underdense amorphous InGaZnO4 of density 4.75 g/cm³, O atom (bonded to 1 Ga and 2 Zn; 2.71 Å from the defect) at interstitial H (charge -1; as H on metal; nearest metals In at 1.8 Å, Ga at 2.7 Å, Zn at 2.8 Å, Ga at 3.1 Å and In at 3.3 Å)
functional: DFT-r2SCAN
remark: such values missed their lab check; a learned potential made the glass; usually not the lowest form at this charge; the sign means little, as η is near 1
quadrupole coupling C_Q of ¹⁷O: 4.92 MHz
field-gradient asymmetry η: 0.94

Si-I, (Va_{Si} + O_{i}) complex, N↑ − N↓ equivalent to 0 μB at q = 0 and 1 μB at q = -1
functional: HSE06 + one-dimensional multiphonon theory
remark: from an extrapolated curve; such values missed their lab check badly, and real capture can be far faster
direct multiphonon capture cross-section at 300 K (electron capture at charge 0): 7.1e-15 cm²
direct multiphonon capture cross-section at 150 K (electron capture at charge 0): 9.9e-15 cm²
direct multiphonon capture cross-section at 450 K (electron capture at charge 0): 5.4e-15 cm²
direct multiphonon capture coefficient at 300 K (electron capture at charge 0): 1.5e-07 cm³/s
activation energy of the capture cross-section near 300 K (electron capture at charge 0): -0.02 eV

amorphous SiO2 surface with Si-CH3 species at an areal density of 4.1 nm⁻², N atom (in a molecule with no bond to the surface; bonded to 2 C and Hf; one of 4 alike) of intact adsorbed Hf(NEtMe)4, at a coverage of 0.69/nm²
functional: r2SCAN ΔSCF on r2SCAN+rVV10 geometries
remark: not checked against measurements; one small patch, and a learned potential made the glass
core-level N 1s binding-energy shift (relative to N bonded to 2 C and Hf in gaseous Hf(NEtMe)4): -0.62 eV
initial-state part of the N 1s shift (relative to N bonded to 2 C and Hf in gaseous Hf(NEtMe)4): -0.12 eV
final-state (screening) part of the N 1s shift (relative to N bonded to 2 C and Hf in gaseous Hf(NEtMe)4): -0.50 eV

monoclinic HfO2 in P21/c, No. 14, (Sn_{Hf} + O_{i}) complex, charge -2, atom: Sn with 7 O at 2.03 to 2.32 Å, part of the defect
functional: DFT-r2SCAN
Bader charge of Sn (ground state): 2.53 e